First-principles data

Formula & Space group & System & Theory & Mg insertion capacity [mAh/g] \\
\hline
triclinic MnVO$_7$As & P1 & element: Mg & derived from the filling of voids (a learned potential's choice of filling) & 169 \\